Task: estimate the ωB97M-V//ωB97X-D3(BJ) result for gaseous IrOBr2 (name: dibromooxoiridium) (remark: not checked against measurements; unsure, as CCSD(T) disagrees).
Answer: VIE 9.66 eV

Q: What does r²SCAN on r²SCAN+rVV10 geometries give for reacted AlMe3 (split into C2H6Al (on O) and CH3 (on Ga)) on amorphous InGaZnO4 with 6.9 OH per nm² (coverage 0.86 per nm²) (remark: one small patch, and a learned potential made the glass; the surface is metastable, as it has a lower form; other products may be lower)?
A: The ΔE_vac relative to the adsorbate-free surface is -0.04 eV.

Q: What does r2SCAN give for an H atom (of a hydroxyl; nearest O at 0.975 and 2.01 Å; its O has Ga at 1.90 Å (which has 4 O), In at 2.26 Å (5 O)) at interstitial H (charge -1; as a hydroxyl; nearest metals Ga at 2.3 Å, Ga at 2.8 Å, In at 2.9 Å, Zn at 2.9 Å and In at 3.3 Å) in a-InGaZnO (In:Ga:Zn = 2:2:1) (remark: such values missed their lab check, which had only other elements; a learned potential made the glass; metals trap two of the electrons, and in HSE06 such forms are almost never as stable as charge +1; includes a lasting rearrangement of the glass)?
A: The ²H C_Q is 0.271 MHz and the electric-field-gradient (EFG) asymmetry η is 0.10.

Q: What does r²SCAN+rVV10//rev-vdW-DF2 give for the surface dissociation step SiHCl3* + * → SiCl3* + H* on Ni/Si-terminated NiSi(111) (remark: the same calculation in rev-vdW-DF2 missed its lab check)?
A: The activation energy from the adsorbed reactant is 0.28 eV and the Ea,app (from the gas-phase reactant) is -0.15 eV.

Task: estimate the r²SCAN-D4//ωB97X-D3(BJ) result for the gas-phase dissociation GeMe2(SiH3) → GeMe(SiH3) + CH3 (remark: not checked against measurements).
Answer: D_0 2.26 eV

Task: estimate the optB88-vdW//rev-vdW-DF2 result for the reaction HCHO* → CH2* + O* on Si-terminated NbSi2(10-12) (remark: the same calculation in rev-vdW-DF2 missed its lab check; the surface itself rearranges).
Answer: activation energy from the adsorbed reactant 0.88 eV and Ea,app (from the gas-phase reactant) -1.10 eV

Task: estimate the BEEF-vdW on rescaled rev-vdW-DF2 geometries result for substitutional S (Si site, 1.4 Å deep) in Si-terminated RhSi(011) (MnP prototype) (off-site relaxation of S, indices for a cell with b < a < c) (remark: the same calculation in rev-vdW-DF2 missed its lab check on pure metals).
Answer: E_sub (S from H2S(g) − H2(g), Si to Si(s)) 0.71 eV

Q: What does rev-vdW-DF2 give for the elementary step *WBr5 + *AlH3 → *AlH3Br + *WBr4 on the W(110) surface (remark: this method puts whole depositions too far uphill)?
A: The ΔEr (each adsorbed species calculated separately) is -0.88 eV.